Computed values

RhAuGeS4 in Imma, #74, -2.25% equibiaxial strain in (100), other strain components zero by HSE06 hybrid DFT -> mean distance to the nearest neighbour 2.339 Å, shortest distance from Au to its first shell of neighbours 2.365 Å, longest distance from Au to its first shell of neighbours 2.412 Å
Mg4CaBaSb4 in Cmmm, #65 by HSE06 hybrid DFT -> formation energy -0.76 eV/atom